{"formula": "PoSbBr", "sg": "P3m1", "xc": "rVV10", "remark": "without LO-TO splitting", "top zone-centre optical mode [cm⁻¹]": 159}
{"formula": "Ba2Al intermetallic", "sg": "C2/m", "case": "(010)-oriented surface, film thickness 9.1 Å", "xc": "DFT-LDA", "remark": "doubtful: a label or description may not fit the structure that was computed", "WF [eV]": 2.43}
{"formula": "vanadium ruthenium nickel silicide (V3RuNi3Si5)", "sg": "R3m", "case": "niobium at the vanadium position (site 2 of 3), substituted fraction x = 1/9", "xc": "r²SCAN", "substitution energy [eV]": 0.00}
{"formula": "lanthanum iridium germanide (LaIr2Ge2)", "sg": "P4/nmm", "case": "(100)-oriented surface, film thickness 6.4 Å", "xc": "GGA-PBEsol", "density of states within about 0.2 eV of the Fermi energy [states/eV per atom]": 0.543}